Calculated properties

When a Ga vacancy near the interface of SiO2 on the polar faces of Al0.25Ga0.75N (0.8 Å into the Al0.25Ga0.75N from interface 1, the metal face, (0001), of Al0.25Ga0.75N against SiO2, at a site bonded to 3 N + 1 O) is calculated with HSE06 (remark: one site in one model; this method missed its lab check), the Fermi-contact term A_iso for N-14, atom of highest spin density, q = 0 is 33.7 MHz.